crystal  system  method  remark  shift on doping of the fourth-lowest level into which the conduction band edge splits (minority spin) [eV]  spectral weight of the fourth-lowest level into which the conduction band edge splits (minority spin) [%]
Tl-substituted 4H-SiC (P63mc, 6.25% of Si atoms replaced, dopant density 3.0×10²¹ cm⁻³)  neutral dopant in a periodic supercell, hexagonal site with 4 C neighbors, undoped r2SCAN lattice parameters, 3m site symmetry, without SOC  HSE06 on r²SCAN geometries  not checked against measurements; another form is close in energy, and other methods may prefer it; the conduction band edge is ill-defined  0.709  10